Calculated properties

compound; symmetry; case; functional; remark; result
monoclinic Zr5NbC5; C2/m; -; DFT (PBEsol); -; density of states within about 0.4 eV of the Fermi level 0.333 states/eV per atom
(001)-oriented tetragonal TiNb surface; P4/nmm; 12.8 Å thick; DFT (r2SCAN); -; surface energy 1.6 J/m²
Zr4ZnN3; P63/mmc; -; BEEF-vdW; -; density of states within about 0.4 eV of the Fermi level 0.432 states/eV per atom
ScZrIrAg; F-43m; neutral Zr-on-Ag antisite, 32-atom cell, from the pure elements; r2SCAN+SOC; doubtful: it includes the strain energy of another functional's geometry; formation energy 0.6 eV
YScInN3; P4/nmm; (100) surface, 9.9 Å film; DFT (r2SCAN); -; "mean distance to the nearest neighbour 2.218 Å; distance between the film's outermost nuclei 8.382 Å; shortest distance between two atoms 2.124 Å"
CoNiGe2; Pmn21; (010) surface, 5.3 Å film; AM05; -; density of states within about 0.2 eV of the Fermi level 1.010 states/eV per atom
RbAuTe; P63/mmc; (11-20) surface, 4.7 Å film; DFT (r2SCAN); -; ionization potential 3.7 eV
(110)-oriented tetragonal Ta3WMn2 surface; P4/mmm; 8.7 Å thick; SOGGA; doubtful: it includes the strain energy of another functional's geometry; surface energy 3.3 J/m²
enargite-type copper thiophosphate; -; tellurium on the sulfur site (site 1 of 3), 1 in every 16 substituted; r2SCAN+D3(BJ)-ATM; -; substitution energy 1.4 eV
W2SnS4Se2; -; sheet; DFT (LDA); doubtful; electron affinity 5.3 eV
Hf2CrSi2; P4/mbm; (100) surface, 16.0 Å film; SOGGA; -; theoretical band gap 0.0 eV
monoclinic Ga2NAs; Cm; neutral gallium monovacancy (next to 1 N), supercell size: 32 atoms, reference: pure elements; PET-OMAD-S (machine-learned potential); -; formation energy 1.4 eV